First-principles data

We ran G₀W₀@r²SCAN (with r²SCAN's spin-orbit coupling added) on cubic BaSnO3 (space group Pm-3m) and found that its theoretical lowest direct G₀W₀ quasiparticle gap including SOC is 3.38 eV and its theoretical difference between the direct and fundamental band gaps (G0W0+SOC) is 0.41 eV.
We ran G₀W₀@r²SCAN (with r²SCAN's spin-orbit coupling added) on Sb(TeO3)Cl (space group Pnma) and found that its theoretical lowest direct G₀W₀ quasiparticle gap including SOC is 5.21 eV and its theoretical difference between the direct and fundamental band gaps (G0W0+SOC) is 0.08 eV.
When Ba4PtO6 (space group R-3c) is calculated with G₀W₀@r²SCAN (with r²SCAN's spin-orbit coupling added), the theoretical lowest direct G₀W₀ quasiparticle gap including SOC is 3.84 eV and the theoretical difference between the direct and fundamental band gaps (G0W0+SOC) is 0.11 eV.
When cubic ZrO$_{2}$ is calculated with G₀W₀@r²SCAN (with r²SCAN's spin-orbit coupling added), the theoretical lowest direct G₀W₀ quasiparticle gap including SOC is 5.63 eV and the theoretical difference between the direct and fundamental band gaps (G0W0+SOC) is 0.34 eV.